Calculations on In8GaBi2 (space group #71) with PET-OMAD-S (machine-learned potential) (remark: without LO-TO splitting) yield a highest phonon wavenumber at q = 0 (without LO–TO splitting) of 118 cm^-1.
Calculations on the (110) surface of Sn3Te (space group #123) (9.2 Å film) with LDA yield a work function φ of 4.31 eV.
With GGA-PBEsol, we obtain for B_Co^{×} in MgScCo4B4 (space group #123) (40-atom cell) a DOS near E_F (about ±0.4 eV) of 0.475 states/eV per atom.
With PET-MAD-S 1.6 (machine-learned potential), we obtain for K2NaCdF6 (space group I4/m) a G_VRH of 17.61 GPa, an aggregate Young's modulus Y (VRH) of 46.45 GPa, a C11 of 63.04 GPa, a C12 of 31.43 GPa, a C13 of 28.35 GPa and a C33 of 83.75 GPa.
Calculations on Ge_Si in Co3Si (space group #225) (1 in 8) with SevenNet-l3i5 (machine-learned potential) yield a ΔE_sub of 0.69 eV.
With GGA-PBEsol, we obtain for the (110) surface of ScMnRh2 (space group #225) (4.4 Å film) a magnetic moment of 0.97 μ_B/atom.
With HSE, we obtain for Zr_Sc in Sc2PBi (space group #166) (1 in 14) a ΔE_sub of 0.55 eV.
Calculations on Y2LuScO6 (space group #14) with HISS yield a computed direct band gap of 6.995 eV.
Calculations on Ga_Sn in La3Pd2NiSn3 (space group #157) (1 in 9) with GGA-PBEsol yield a ΔE_sub of 0.36 eV.
With MACE-MPA-0 (machine-learned potential), we obtain for Al9Ni4Pt2 (space group #146) a G_VRH of 78.78 GPa, an aggregate Young's modulus Y (VRH) of 200.3 GPa, a Γ-point frequency of the computational cell's topmost phonon branch of 383.4 cm^-1, a formation energy referenced to the P-3m1 phases of Al3Ni2 and Al3Pt2 of 14.19 meV/atom, a VRH Poisson's ratio of 0.271 and a polycrystalline longitudinal sound velocity of 6.199 km s⁻¹.
With HSE, we obtain for the (010) surface of Pt2GeSi2 (space group P21/m) (5.4 Å film) a DOS near E_F (about ±0.2 eV) of 0.257 states/eV per atom.
With r2SCAN+D3(BJ)-ATM+SOC, we obtain for Sc2Cu10Ga13Si (space group #8) a DOS near E_F (about ±0.4 eV) of 0.247 states/eV per atom.
Calculations on Fe3Al4 (space group #139) with LDA+SOC yield a DOS near E_F (about ±0.2 eV) of 0.436 states/eV per atom, a maximum spin magnetic moment on a single atom of 1.617 μ_B and a largest single-atom μ_orb (magnitude) of 0.036 μ_B.
Calculations on ordered ScBiTe0.75Se0.25 (space group #107) with GGA-PBEsol yield a computed electronic band gap of 0.00 eV.
Calculations on CdZn2STe2 (space group #156) with PBEsol+D3(BJ) yield a CBM effective mass of 0.09 m₀.
Calculations on aragonite CaCO3 (space group #62) with GGA-PBEsol yield a computed direct band gap of 4.150 eV.
Calculations on the (110) surface of MoRh3Zn2 (space group P4/mmm) (4.0 Å film) with GGA-PBEsol yield a work function φ of 4.81 eV.
Calculations on Cu substituting for Al in NiAs-type AlAs (space group P63/mmc) (8.33% Cu) with MN12-SX yield a DOS near E_F (about ±0.4 eV) of 0.265 states/eV per atom.
Calculations on a neutral Rh interstitial in YRhAu2 (space group I4/mmm) (36-atom cell) with r²SCAN yield a DOS near E_F (about ±0.4 eV) of 0.406 states/eV per atom.
With LDA, we obtain for La2SbTe3 (space group P4/nmm) (remark: doubtful: it includes the strain energy of another functional's geometry) a formation energy per atom of -1.35 eV per atom.
With r2SCAN+SOC, we obtain for Ge_Pt^{×} in skutterudite LaPt4Ge12 (34-atom cell) a DOS near E_F (about ±0.4 eV) of 0.383 states/eV per atom.
With LDA, we obtain for the (001) surface of Ti2ZnN (space group #63) (8.3 Å film) a work function φ of 3.55 eV.
With HSE, we obtain for Va_Fe^{×} (site 2 of 3) in Fe4Co3NiB4 (space group #38) (36-atom cell, from the pure elements) (remark: doubtful: it includes the strain energy of another functional's geometry) a ΔE_f of 1.94 eV.
With r²SCAN, we obtain for the (100) surface of SrLaSi3 (space group #63) (9.0 Å film) (remark: doubtful) a DOS near E_F (about ±0.2 eV) of 0.697 states/eV per atom.
Calculations on Cd_Ni in FePt2Ni (space group #123) (1 in 8) with HSE yield a DOS near E_F (about ±0.4 eV) of 0.286 states/eV per atom, a spin polarisation in the vicinity of the Fermi level of -40.58 % and a maximum spin magnetic moment on a single atom of 3.745 μ_B.
Calculations on the (001) surface of Ti2NbSi6 (space group C222) (19.7 Å film) with rev-vdW-DF2 (remark: doubtful: it includes the strain energy of another functional's geometry) yield a specific surface energy of 2.22 J/m2.
With HSE, we obtain for the (100) surface of CdHg4Se2Te3 (space group I-4m2) (4.5 Å film) a computed direct band gap of 1.807 eV.
Calculations on Ca2Au3Sn2 (space group #12) with r2SCAN+SOC yield a DOS near E_F (about ±0.4 eV) of 0.299 states/eV per atom.
Calculations on Co_Rh in IrRh3 (space group #221) (1 in 24) with r2SCAN+rVV10 (remark: doubtful: it includes the strain energy of another functional's geometry) yield a ΔE_sub of 0.16 eV.
With GGA-PBEsol, we obtain for Fe2CoPt3 (space group #65) a compression modulus of 237 GPa.
Calculations on the (11-20) surface of MnFe4Co (space group P3m1) (3.6 Å film) with HSE (remark: doubtful) yield a computed electronic band gap of 0.00 eV.
Calculations on SbPTe3 (space group #12) with r2SCAN+D3(BJ) yield a unit cell dimension a of 14.58 Å, a b of 4.080 Å, a lattice parameter c of 10.31 Å, a density ρ of 5.846 g/cm3, an average nearest-neighbor distance of 2.731 Å and a β (conventional cell) of 97.10 deg.